When MoCl5 adsorbed on hydroxylated (0001) face of hexagonal wurtzite ZnO with OH in bridging positions at 5.6 groups per nm² (cell footprint 1.08 nm²) is calculated with optB88-vdW//r2SCAN+rVV10 (remark: not checked against measurements; includes a rearrangement of the surface; the polar slab has an unscreened field), the ΔE_ads for the molecularly adsorbed state (negative = stable) is -4.54 eV. We ran rev-vdW-DF2//r2SCAN+rVV10 on MoCl5 adsorbed on a full inhibitor layer of octylphosphonic acid (bound by OctPO3H2 + OH* → PC8H18O3* + H2O; 4.1 per nm²) on amorphous SiO2 surface bearing 4.1 OH groups per nm² (cell footprint 1.45 nm²) (remark: not checked against measurements; one patch of a glass that a learned potential made; the slab has a lower form) and found that its ΔE_ads for the molecularly adsorbed state (negative = stable) is -0.50 eV. When H2O adsorbed on a full inhibitor layer of CF3COOH (bound by CF3COOH → C2O2F3* + ½ H2; 6.3 per nm²) on bare Ru(0001) (1.57 nm² cell) is calculated with optB88-vdW//r2SCAN+rVV10 (remark: r2SCAN+rVV10 missed its lab check on layers' densities and losses), the ΔE_ads for the molecularly adsorbed state (negative = stable) is -1.09 eV. We ran r2SCAN+rVV10 on tetraisopropoxohafnium adsorbed on bare cubic TaN(100), distorted (cell footprint 1.54 nm²) (remark: not checked against measurements; a structure isn't fully relaxed; the ideal slab's distortion is peculiar to this cell) and found that its ΔE_ads for the molecularly adsorbed state (negative = stable) is -4.91 eV. We ran optB88-vdW//r2SCAN+rVV10 on (cyclopentadienyl)indium adsorbed on a full inhibitor layer of (dimethylamino)trimethylsilane (bound by SiMe3(NMe2) → SiC5H14N* + ½ H2; 2.0 per nm²), less one molecule per cell, on pristine Mo(110) (cell footprint 1.54 nm²) (remark: not checked against measurements) and found that its ΔE_ads for the molecularly adsorbed state (negative = stable) is -2.02 eV. When tetrakis(dimethylamido)hafnium adsorbed on a full inhibitor layer of HCOOH (bound by HCOOH + OH* → CHO2* + H2O; 6.7 per nm²), less one molecule per cell, on amorphous HfO2 with 6.7 OH per nm² (1.19 nm² cell) is calculated with rev-vdW-DF2//r2SCAN+rVV10 (remark: not checked against measurements; one patch of a glass that a learned potential made), the ΔE_ads for the molecularly adsorbed state (negative = stable) is -1.04 eV. We ran optB88-vdW//r2SCAN+rVV10 on (1,3-cyclohexadiene)(methylcyclopentadienyl)iridium adsorbed on a full inhibitor layer of aniline (bound by aniline → C6H6N* + ½ H2; 5.4 per nm²), less one molecule per cell, on pristine Cu(111) (cell footprint 1.48 nm²) (remark: not checked against measurements) and found that its ΔE_ads for the molecularly adsorbed state (negative = stable) is -0.79 eV. When MoCl5 adsorbed on a full inhibitor layer of p-toluidine (bound by toluidine → C7H8N* + ½ H2; 5.6 per nm²) on clean TiN (100) facet (cell footprint 1.78 nm²) is calculated with optB88-vdW//r2SCAN+rVV10 (remark: not checked against measurements; the adsorbed precursor is ionized, so this holds only at about one per cell), the ΔE_ads for the molecularly adsorbed state (negative = stable) is -1.27 eV. We ran ωB97M-V//r2SCAN+rVV10 on tricarbonyl(trimethylenemethane)ruthenium adsorbed on a full inhibitor layer of aniline (bound by aniline → C6H6N* + H*; 2.7 per nm²), less one molecule per cell, on amorphous Al2O3 with no terminating surface groups (cell footprint 1.11 nm²) (remark: not checked against measurements; one patch of a glass that a learned potential made) and found that its ΔE_ads for the molecularly adsorbed state (negative = stable) is -1.02 eV. When H2 adsorbed on AlN(0001), with NH2 on three in four of the top Al atoms and NH3 on the rest, carrying the product of Mo(MeCp)(CO)2(NO) → Mo(MeCp)(CO)(NO)* + CO (1.00 nm² cell) is calculated with rev-vdW-DF2//r2SCAN+rVV10 (remark: not checked against measurements; the polar slab has an unscreened field), the ΔE_ads for the molecularly adsorbed state (negative = stable) is -0.10 eV. We ran ωB97M-V//r2SCAN+rVV10 on bis(ethylcyclopentadienyl)ruthenium adsorbed on a full inhibitor layer of 1,2-ethanedithiol (bound by ethanedithiol + NH2* → C2H5S2* + NH3; 3.4 per nm²) on amorphous Si3N4 with 4.3 NH2 and 4.3 NH per nm² (1.16 nm² cell) (remark: not checked against measurements; crowded by its periodic images; one patch of a glass that a learned potential made; the reference layer relaxed to a lower form; the slab has a lower form) and found that its ΔE_ads for the molecularly adsorbed state (negative = stable) is -0.89 eV. When H2O adsorbed on a full inhibitor layer of butanethiol (bound by BuSH + OH* → C4H9S* + H2O; 3.8 per nm²) on disordered RuO2 layer on Ru(0001), with 3.8 OH per nm² (a model of ruthenium's native oxide) (cell footprint 1.57 nm²) is calculated with r2SCAN+rVV10 (remark: this method missed its lab check on layers' densities and losses; its electronic state is in doubt; one patch of a glass that a learned potential made), the ΔE_ads for the molecularly adsorbed state (negative = stable) is -0.96 eV. When MoO2Cl2 adsorbed on a full inhibitor layer of butanethiol (bound by BuSH → C4H9S* + ½ H2; 6.5 per nm²) on bare NiAl(110) (0.92 nm² cell) is calculated with rev-vdW-DF2//r2SCAN+rVV10 (remark: not checked against measurements), the ΔE_ads for the molecularly adsorbed state (negative = stable) is -0.55 eV. We ran r2SCAN+rVV10 on B2H6 adsorbed on Ge(100)-(2×1) with H-Ge-Ge-H surface dimers (one H per dimer atom) (cell footprint 1.28 nm²) (remark: not checked against measurements) and found that its ΔE_ads for the molecularly adsorbed state (negative = stable) is -0.20 eV. When tetrakis(dimethylamido)hafnium adsorbed on a full inhibitor layer of pyridine (bound by pyridine → C5H4N* + H*; 2.0 per nm²), less one molecule per cell, on amorphous MoO3 with an OH density of 4.1 nm⁻², as a model of native Mo oxide (cell footprint 1.46 nm²) is calculated with HSE06-D3(BJ)//r2SCAN+rVV10 (remark: not checked against measurements; one patch of a glass that a learned potential made), the ΔE_ads for the molecularly adsorbed state (negative = stable) is -0.91 eV. We ran optB88-vdW//r2SCAN+rVV10 on H2 adsorbed on Si(100)-(2×1), with one H on each dimer atom, carrying the product of Ru(dmbd)(CO)3 → Ru(dmbd)(CO)2* + CO (cell footprint 1.18 nm²) (remark: not checked against measurements) and found that its ΔE_ads for the molecularly adsorbed state (negative = stable) is -0.10 eV. When H2 adsorbed on amorphous Ta2O5 with an OH density of 4.7 nm⁻² and an adsorbed O-Ru(dmpd)* left by O-H* + Ru(dmpd)2 with loss of Hdmpd (cell footprint 1.27 nm²) is calculated with r2SCAN+rVV10 (remark: not checked against measurements; one patch of a glass that a learned potential made; the precursor's own reaction is doubtful; the reference surface relaxed to a lower form; the slab has a lower form), the ΔE_ads for the molecularly adsorbed state (negative = stable) is -0.44 eV. We ran rev-vdW-DF2//r2SCAN+rVV10 on TiCl4 adsorbed on a full inhibitor layer of acetylacetone (enol) (bound by Hacac + OH* → C5H7O2* + H2O; 2.0 per nm²) on amorphous TiO2 surface bearing 4.1 OH groups per nm² (cell footprint 1.46 nm²) (remark: not checked against measurements; one patch of a glass that a learned potential made) and found that its ΔE_ads for the molecularly adsorbed state (negative = stable) is -0.91 eV. We ran r2SCAN+rVV10 on AlCl3 adsorbed on a full inhibitor layer of aniline (bound by aniline → C6H6N* + ½ H2; 2.7 per nm²) on pristine W(110) (cell footprint 1.48 nm²) (remark: not checked against measurements) and found that its ΔE_ads for the molecularly adsorbed state (negative = stable) is -1.88 eV. We ran RPBE//r2SCAN+rVV10 on H2 adsorbed on a full inhibitor layer of acetic acid (bound by AcOH → C2H3O2* + ½ H2; 6.8 per nm²) on pristine Co(0001) (cell footprint 1.47 nm²) (remark: r2SCAN+rVV10 missed its lab check on layers' densities and losses; includes a rearrangement of the surface) and found that its ΔE_ads for the molecularly adsorbed state (negative = stable) is 0.55 eV. We ran rev-vdW-DF2//r2SCAN+rVV10 on MoO2Cl2 adsorbed on bare (010) surface plane of NiSi (Pnma indexing, shortest cell edge along b) (cell footprint 1.13 nm²) (remark: not checked against measurements; a structure isn't fully relaxed; includes a rearrangement of the surface; the adsorbed molecule has a nearly broken bond; the slab has a lower form) and found that its ΔE_ads for the molecularly adsorbed state (negative = stable) is -3.11 eV.